MACE-MPA-0 (machine-learned potential) gives Fe2Co2PtNi3 (P4mm) (remark: without LO-TO splitting) a highest-frequency Γ mode without LO–TO splitting of 234 cm^-1.